Simulation summary

adsorbate-free Rh(111), surface Rh atom (bonded to H and 9 Rh, and to C of the adsorbate; 0.1 Å above the adsorbate-free surface's top heavy atom) beside reacted AlMe2Cl (split into CH3AlCl (on Rh) and CH3 (on Rh)), coverage 1.01 per nm² / r2SCAN ΔSCF on r2SCAN+rVV10 geometries (remark: its lab check passed, but had no case like this; other products may be lower) / core-level Rh 3d5/2 binding energy (from the Fermi level, calibrated to one measured line) 307.09 eV / core-level Rh 3d5/2 binding-energy shift (relative to the substrate's own line) -0.13 eV / initial-state part of the Rh 3d5/2 shift (relative to the substrate's own line) -0.24 eV / final-state (screening) part of the Rh 3d5/2 shift (relative to the substrate's own line) 0.11 eV
amorphous indium gallium zinc oxide with an atomic ratio of In:Ga:Zn = 4:2:3, In atom (bonded to 5 O; to 6 O without the defect; 2.60 Å from the defect) at an O vacancy (charge +2; the missing O was bonded to 4 In; nearest metals In at 2.3 Å, In at 2.3 Å, In at 2.6 Å, In at 2.6 Å and In at 3.3 Å) / r²SCAN (remark: such values missed their lab check, which had only other elements; a learned potential made the glass) / quadrupole coupling C_Q of ¹¹⁵In -257 MHz / field-gradient asymmetry η 0.81
bare Mo(110), Zr atom (bonded to 4 N) of intact adsorbed Zr(NMe2)4, coverage 0.89 per nm² / PBEsol ΔSCF on r2SCAN+rVV10 geometries (remark: its lab check passed, but had no case like this; its calibration, in a metal, may not carry over; less sure for a transition metal in a compound) / core-level Zr 3d5/2 binding energy (from the Fermi level, calibrated to one measured line) 179.64 eV
InGaZnO4 (R3m) with Sc on 25% of the Zn sites (3.1×10²¹ cm⁻³), crystal with Ga and Zn in separate layers, periodic array of neutral dopants, at the undoped r2SCAN lattice, no spin-orbit coupling / r²SCAN (remark: not checked against measurements) / dopant scattering potential for electrons (rms matrix element times cell volume, between states 1.12 Å⁻¹ apart and 2.69 eV from the band edge) 13 eV Å³
the gas-phase dissociation AlF(NH2) → AlF + NH2 / CCSD(T)//ωB97X-D3(BJ) (remark: not checked against measurements) / bond dissociation energy at 0 K 2.33 eV
reaction Ti(Cp)* → Ti(cyclo[CCHCHCHCH])* + H* on Si/Ti-terminated C54-TiSi2(131) (axes a < b < c) / harmonic transition-state theory on RPBE//rev-vdW-DF2 / log10 of the forward rate constant in s⁻¹ (200 °C) 3.1 / log10 of the forward rate constant in s⁻¹ (300 °C) 4.8 / log10 of the forward rate constant in s⁻¹ (400 °C) 6.0 / log10 of the backward rate constant in s⁻¹ (300 °C, per site at unit coverages) 10.0
dried amorphous SiO2, with strained, exposed Si and 1.4 free OH per nm², reaction Ru(tmm)(CO)3 → Ru(tmm)(CO)2* + CO (Ru(tmm)(CO)3 = tricarbonyl(trimethylenemethane)ruthenium) at a full inhibitor layer of aniline (bound by aniline → C6H6N* + H*; 1.4 per nm²), less one molecule per cell,, 1.45 nm² cell, gas at 10 Pa / transition-state theory on ωB97M-V//r2SCAN+rVV10 (remark: not checked against measurements; an unconfirmed saddle; one patch of a glass that a learned potential made; the slab has a lower form; with estimated vibrations) / log10 of the rate constant of the reaction from the adsorbed state in s⁻¹ (250 °C) -4.2
the reaction CH3N* → CH2N* + H* on Ni-terminated δ-Ni2Si(100) (axes b < a < c) / rev-vdW-DF2 (remark: not checked against measurements) / reaction energy (each species adsorbed separately) 0.29 eV
wurtzite-structure GaN with 8.33% of its cation sites occupied by Gd, (0001) film at -3% biaxial strain, one quasi-random Ga44Gd4N48 cell / GGA-PBEsol (remark: the same calculation in HSE06 missed its lab check; 4f levels left out) / calculated band gap (counting any defect levels) 1.95 eV
NiCl<sub>2</sub>(10-14) facet, ligand transfer Cl* + Si(CH3)3(NMe2) → NMe2* + SiCl(CH3)3, which hands NMe2 to a top Ni atom (originally bonded to 5 Cl), 1.44 nm² cell / RPBE//r2SCAN+rVV10 (remark: not checked against measurements) / adsorption energy before reaction (negative if bound) 0.25 eV / reaction energy (from the separated reactants to the separated products) 0.07 eV
bare (-111) surface of monoclinic ZrO<sub>2</sub>, etch step CF3I(g) → CF3 (on 1 O and 1 Zr) + I (on 2 Zr) (CF3I breaking its C-I bond), 1.33 nm² cell / transition-state theory on RPBE//r2SCAN+rVV10 (remark: not checked against measurements) / log10 of the rate of crossing the barrier in s⁻¹ (from the gas at 1 Torr, per free site, 25 °C) -39.0 / log10 of the rate of crossing the barrier in s⁻¹ (from the gas at 1 Torr, per free site, 250 °C) -21.9 / log10 of the rate of crossing the barrier in s⁻¹ (from the gas at 1 Torr, per free site, 600 °C) -12.5
W_Ga-H complex near the a-Al<sub>2</sub>O<sub>3</sub>/a-InGa<sub>3</sub>Zn<sub>2</sub>O<sub>8</sub> interface, 0.6 Å into the amorphous InGa3Zn2O8 from interface 1 / HSE (remark: one site in one model; shallow levels aren't counted; the passivant doesn't stay bonded at the defect; includes a wider rearrangement of the stack) / stable charge across the gap of amorphous InGa3Zn2O8 4 e
SiHF<sub>2</sub>_ads → SiHF_ads + F_ads on silicon-terminated NbSi<sub>2</sub>(10-12) / harmonic transition-state theory on r2SCAN+rVV10//rev-vdW-DF2 (remark: the same calculation in rev-vdW-DF2 missed its lab check on barriers; the surface itself rearranges) / log10 of the backward rate constant in s⁻¹ (300 °C, per site at unit coverages) 8.4
Nb2B3 [Cmcm] / GGA-PBEsol (remark: not checked against measurements) / ballistic conductance per area (across the (001) plane) 0.828 ×10¹⁵ S/m² / ballistic conductance per area (across the (100) plane) 0.714 ×10¹⁵ S/m² / ballistic conductance per area (across the (010) plane) 0.578 ×10¹⁵ S/m² / ballistic conductance per area (across the (110) plane) 0.711 ×10¹⁵ S/m² / ballistic conductance per area (across the (101) plane) 0.741 ×10¹⁵ S/m² / ballistic conductance per area (across the (011) plane) 0.825 ×10¹⁵ S/m²
InGaZnO4 [P2/m], Li on Zn's site next to interstitial H, Ga and Zn ordered in rows, charge +1, spin 1/2, about C1 symmetry, nucleus: O with 2 Ga at 1.97 to 1.98 Å and 1 Li at 2.01 Å, with the most spin / HSE / isotropic ¹⁷O hyperfine coupling a -52.3 MHz / axial ¹⁷O hyperfine coupling b (A∥ = a + 2b) -121 MHz / quadrupole coupling eQVzz/h of ¹⁷O -12.1 MHz / field-gradient asymmetry η 0.43 / net spin on the atom (in its Voronoi cell) 0.788 electrons / net s spin on the atom (in its PAW sphere) 0.012 electrons
gaseous dichloro(methyl)aluminium (AlMeCl2), Al atom (bonded to C and 2 Cl), isolated molecule / RPBE ΔSCF on r2SCAN+rVV10 geometries (remark: its lab check passed, but lacked some of these elements) / core-level Al 2p3/2 binding-energy shift (relative to Al bonded to 3 Cl in gaseous AlCl3) -1.03 eV
gas-phase reaction SiI3N(C(CH3)(NCH3))(CH3) → SiI3NHCH3 + CH3NCCH2 / r2SCAN+rVV10//PBE0-D3(BJ) (remark: not checked against measurements) / reaction enthalpy at 298 K 164.8 kJ/mol
AlN(0001) with a mixed 3:1 NH<sub>2</sub>:NH<sub>3</sub> termination, one group on every top Al atom, reaction N-H* + Si(nPr)(OMe)3 → N-Si(nPr)(OMe)2* + MeOH (Si(nPr)(OMe)3 = trimethoxy(propyl)silane), 1.00 nm² cell, gas at 10 Pa / transition-state theory on HSE06-D3(BJ)//r2SCAN+rVV10 (remark: r2SCAN+rVV10 missed its lab check on sticking probabilities; a higher saddle may lie on the way; the polar slab has an unscreened field) / Arrhenius activation energy of the reaction from the adsorbed state (250 °C) 1.59 eV / log10 of the rate constant of the reaction from the adsorbed state in s⁻¹ (250 °C) -5.7 / log10 of the reverse rate constant in s⁻¹ (250 °C) 6.4 / log10 of the reaction probability per collision (250 °C) -17.2
reaction AlCpI2* → AlCpI* + I* on Al-terminated Al3Ti(110) / optB88-vdW//rev-vdW-DF2 (remark: the same calculation in rev-vdW-DF2 missed its lab check; no saddle was found on the path; the top lies below the separated reactants or products) / energy of the proposed path's top above the adsorbed reactant 0.00 eV / energy of the proposed path's top relative to the gas-phase reactant -2.41 eV
RhSi (rhodium silicide) [Pnma], freestanding nanowire (growth direction [010], diameter 0.75 nm), 10 atoms per repeat, as Rh5Si5 / PBEsol on rescaled r2SCAN geometries (remark: this method missed its lab check on elements' work functions) / work function 4.37 eV
the gas-phase reaction ZrCl4 + H2O → ZrCl3(OH) + HCl / transition-state theory on ωB97M(2)//PBE0-D3(BJ) (remark: not checked against measurements; the barrier from the reactants' complex may be much higher) / log10 of the rate per molecule in s⁻¹ under 100 Pa of the co-reactant (200 °C) 1.5 / log10 of the rate per molecule in s⁻¹ under 100 Pa of the co-reactant (300 °C) 1.8 / log10 of the rate per molecule in s⁻¹ under 100 Pa of the co-reactant (400 °C) 2.1
aqueous conversion of [Mo(OH)3(H2O)3]⁺ (distorted octahedral, triplet) to [MoO(OH)(H2O)4]⁺ (octahedral, singlet), balanced by liquid water / r2SCAN-D4/SMD//B3LYP-D4 with no outer waters (remark: not checked against measurements) / standard Gibbs energy change at 25 °C 37.3 kJ/mol
interstitial oxygen in amorphous Ga<sub>2</sub>O<sub>3</sub>, at a site where it rests at charge 0 as a peroxide ion, with O bonded to Ga at 1.92 Å, Ga at 2.08 Å, and O bonded to Ga at 1.89 Å, Ga at 2.10 Å / HSE06 (relaxed in HSE06) (remark: a learned potential made the glass; not checked against measurements, and a related check on crystals missed; the RPA puts such levels lower in energy; one site in one model; includes a lasting rearrangement of the glass) / transition level below conduction band (0/-2) 1.69 eV
F/Si(100)-(2×1) with F-Si-Si-F dimers, etch step (*Si)2(*SiF)Si• + CH3Cl(g) → (*Si)2(*SiF)SiCl + CH3(g) (the dangling bond taking Cl from CH3Cl), 1.18 nm² cell / rev-vdW-DF2//r2SCAN+rVV10 (remark: r2SCAN+rVV10 missed its lab check on barriers; semilocal DFT tends to lower or remove radicals' barriers) / activation barrier (from the adsorbed state) 0.25 eV / transition-state energy (relative to the separated reactants) -0.12 eV / reverse barrier (from the adsorbed products) 0.29 eV / overall barrier (largest rise from any state to a later one, desorption included) 0.25 eV
P-3m1 Pt2Al3(01-12) with a flat, clean surface, 151 Å² surface cell / r²SCAN (remark: not checked against measurements) / fraction of reflected electrons that keep their in-plane wavevector 1 / fraction of electrons reflected into another band 0.44
isolated P⁰–Pd⁰ atom pair, lowest electronic state found, classical scattering by the repulsive part of the potential, by centre-of-mass energy / scalar-relativistic ωB97M-V (remark: not checked against measurements) / momentum-transfer cross section (at 100 eV) 3.62 Å² / momentum-transfer cross section (at 300 eV) 2.30 Å² / momentum-transfer cross section (at 1000 eV) 1.19 Å² / momentum-transfer cross section (at 3000 eV) 0.575 Å²
SiO<sub>2</sub> on the polar planes of SiC (4H polytype), Si atom (bonded to 3 O at 1.62 to 1.65 Å; 1.4 Å from the defect's centre; 3.1 Å into the amorphous SiO2 from the interface at the C face (000-1) of 4H-SiC) at an O vacancy (charge 0; 3.8 Å into the amorphous SiO2 from the interface at the C face (000-1) of 4H-SiC) in a stack / PBEsol ΔSCF on HSE06 geometries (remark: atoms' shifts narrowly missed their lab check; one small model of the interface; the frozen core made Si's shifts 12% too large in test molecules; includes this model's interface dipole) / core-level Si 2p binding-energy shift (relative to the mean line inside the 4H-SiC without the defect) 1.75 eV / initial-state part of the Si 2p shift (relative to the mean line inside the 4H-SiC without the defect) 1.01 eV / final-state (screening) part of the Si 2p shift (relative to the mean line inside the 4H-SiC without the defect) 0.74 eV
Ru(CH<sub>3</sub>CH)_ads → Ru_ads + CH<sub>3</sub>CH_ads on ruthenium (10-11) / harmonic transition-state theory on rev-vdW-DF2 (remark: this method missed its lab check on barriers; an earlier saddle may be higher) / log10 of the forward rate constant in s⁻¹ (200 °C) 10.3 / log10 of the forward rate constant in s⁻¹ (300 °C) 10.7 / log10 of the forward rate constant in s⁻¹ (400 °C) 11.1 / log10 of the backward rate constant in s⁻¹ (300 °C, per site at unit coverages) 8.1
gas-phase reaction Sn(OMe)4 + H2O → Sn(OH)(OMe)3 + MeOH / ωB97M-V//PBE0-D3(BJ) (remark: not checked against measurements) / reaction enthalpy at 298 K -2.1 kJ/mol / Gibbs energy of reaction at 298 K and 1 bar -10 kJ/mol / Gibbs energy of reaction at 500 K and 1 bar -17 kJ/mol / Gibbs energy of reaction at 700 K and 1 bar -25 kJ/mol
the reaction BHF* → BF* + H* on Ir(111) / harmonic transition-state theory on optB88-vdW//rev-vdW-DF2 (remark: the same calculation in rev-vdW-DF2 missed its lab check on barriers; the saddle is mainly another motion than the bond's breaking) / log10 of the forward rate constant in s⁻¹ (200 °C) 11.5 / log10 of the forward rate constant in s⁻¹ (300 °C) 11.6 / log10 of the forward rate constant in s⁻¹ (400 °C) 11.7 / log10 of the backward rate constant in s⁻¹ (300 °C, per site at unit coverages) 0.7
MoCl5 adsorbed on hydroxylated monoclinic HfO2(-111), with 2.3 terminal OH and 2.3 bridging OH per nm², coverage 0.76 per nm², intact / r2SCAN+rVV10 (remark: partly dissociated, with a bond stretched by over 18%; a bond of the surface opens) / shortest bond from adsorbate Cl to surface Hf 2.69 Å / shortest bond from adsorbate Mo to surface O 1.74 Å / shortest hydrogen bond (O-H···Cl, from the surface's H to the acceptor) 2.55 Å / largest change in Mo-Cl bond length on adsorption 0.489 Å
MnP-type nickel monosilicide [Pnma], O<sub>i</sub> diffusion, path: the lowest for long-range travel along one line / GGA-PBEsol (remark: a rival form or path lies close; not checked against measurements) / migration volume (positive if pressure raises the barrier) -0.1 Å³ / slope of the migration barrier with tensile biaxial strain in the (001) plane -49 meV/% / slope of the migration barrier with tensile strain under uniaxial stress along [100] -73 meV/%